DFT results

r2SCAN+D3(BJ) run on Sn3S2Se4 (space group Cm, monoclinic) finished: hole conductivity effective mass (directional harmonic mean) = 0.476 m0
GGA-PBE run on Ga4Al3InO12 (space group R3, rhombohedral) (remark: doubtful) finished: hole conductivity effective mass (directional harmonic mean) = 3.123 m0
LDA run on ScNbN2Br2 (space group Pmm2, orthorhombic) (remark: doubtful) finished: hole conductivity effective mass (directional harmonic mean) = 0.408 m0
r²SCAN run on Sn3Si2GeO12 (space group P2, monoclinic) (remark: doubtful) finished: hole conductivity effective mass (directional harmonic mean) = 3.173 m0
PBE+D3(BJ) run on AlCl3 (space group C2/m, monoclinic), freestanding sheet, 4 monolayers finished: hole conductivity effective mass (directional harmonic mean) = 1.861 m0
LAK run on Pb2SnSSe2 (space group P3m1, trigonal) (remark: doubtful) finished: hole conductivity effective mass (directional harmonic mean) = 0.138 m0
r2SCAN+rVV10 run on BiSbTe3 (space group P2/m) (remark: doubtful: the gap is so narrow that the bands may be inverted) finished: hole conductivity effective mass (directional harmonic mean) = 0.029 m0; vs experimental value: BiSbTe3 (R-3m): hole mass 0.14 m_e (single crystal, cyclotron mass, p-type metallic sample, Shubnikov-de Haas oscillations)
r²SCAN run on In3AlGa2N6 (space group P31m) finished: hole conductivity effective mass (directional harmonic mean) = 0.344 m0, VRH shear modulus G = 76.79 GPa, E_VRH = 199.1 GPa, max. Γ phonon freq. (computed cell) = 708.7 cm-1, InGaN2–InAlN2 mixing energy (P3m1 endmembers as reference) = -1.253 meV per atom, Hill-averaged Poisson ratio = 0.296
r2SCAN+rVV10 run on SbPO4 (space group P21/m, monoclinic), freestanding sheet, 2 monolayers finished: hole conductivity effective mass (directional harmonic mean) = 1.593 m0
GGA-PBEsol run on AlGaIn2O6 (space group R3, rhombohedral) finished: hole conductivity effective mass (directional harmonic mean) = 1.681 m0, max. Γ phonon freq. (computed cell) = 654.9 cm-1, AlInO3–GaInO3 mixing energy (R3c endmembers as reference) = 3.777 meV per atom
PBE+D3(BJ) run on O1-NiO2 (space group P-3m1), sheet, 2 layers (remark: doubtful) finished: hole conductivity effective mass (directional harmonic mean) = 3.154 m0
PBE+D3(BJ) run on ZnGeBr6 (space group R3) (remark: doubtful) finished: hole conductivity effective mass (directional harmonic mean) = 1.151 m0
GGA-PBE run on Ga3Al2PSbAs3 (space group Cm, monoclinic) finished: hole conductivity effective mass (directional harmonic mean) = 0.143 m0, Ga3Al2PAs4–Ga3Al2PSb4 mixing energy (Cm endmembers as reference) = 21.36 meV per atom
GGA-PBEsol run on CdMg3O4 (space group Amm2, orthorhombic) finished: hole conductivity effective mass (directional harmonic mean) = 1.244 m0, VRH shear modulus G = 29.96 GPa, E_VRH = 82.23 GPa, max. Γ phonon freq. (computed cell) = 593.8 cm-1, Hill-averaged Poisson ratio = 0.372, longitudinal wave speed cL in a polycrystal = 6.203 km/s
r2SCAN+D3(BJ) run on WMoS4 (space group Pmmn, orthorhombic), freestanding sheet, 2 monolayers finished: hole conductivity effective mass (directional harmonic mean) = 0.989 m0
LDA run on Cd3InGaGeO8 (space group Cm, monoclinic) (remark: doubtful) finished: hole conductivity effective mass (directional harmonic mean) = 0.998 m0
revPBE run on BaPb2Ti3O9 (space group P3m1, trigonal) finished: hole conductivity effective mass (directional harmonic mean) = 1.586 m0
r²SCAN run on Na4MoWO8 (space group F-43m, cubic) finished: hole conductivity effective mass (directional harmonic mean) = 4.956 m0
GGA-PBEsol run on Hg4TeSO8 (space group P2, monoclinic) finished: hole conductivity effective mass (directional harmonic mean) = 0.562 m0
GGA-PBE run on CsAlS2 (space group Fd-3m, cubic) (remark: doubtful) finished: hole conductivity effective mass (directional harmonic mean) = 0.966 m0
LDA run on monoclinic GaTe (space group C2/m, monoclinic), freestanding sheet, 2 monolayers finished: hole conductivity effective mass (directional harmonic mean) = 0.454 m0
GGA-PBE run on Li2GaAlO4 (space group C2/m, monoclinic) finished: hole conductivity effective mass (directional harmonic mean) = 1.176 m0
GGA-PBEsol run on scheelite-type PbWO4 (space group I41/a) finished: hole conductivity effective mass (directional harmonic mean) = 1.395 m0
r2SCAN+rVV10 run on Li8SeS3O16 (space group P1, triclinic) (remark: doubtful) finished: hole conductivity effective mass (directional harmonic mean) = 8.386 m0